First-principles data

Te_{Sb} in Zr2Pt2GaSb [I-42d, #122] was studied in HSE06, where its (1+/0) level relative to the valence band maximum equals 1.37 eV and its (1+/0) level's depth below the conduction band minimum equals 0.03 eV.